r2SCAN+rVV10 run on Mo/o-Hf0.5Zr0.5O2/Mo stack in short circuit ((001)-oriented Pca2_1 film, (110)-oriented metal), 8-cation-plane ordered-alloy film, bcc Mo electrodes strained to the film's in-plane lattice, abrupt monodomain model, P referenced to cubic fluorite, P pointing up (bottom to top), one O interstitial between cation planes 7 and 8 counted from the bottom, 1 per 79 Å², charge-neutral supercell, layers numbered from the interface P points away from (remark: not checked against measurements; the defect may be spread over several sites) finished: energy shift of the bands in cation layer 7 upon defect formation (EF set to zero) = 0.27 eV, energy shift of the bands in cation layer 8 upon defect formation (EF set to zero) = 0.04 eV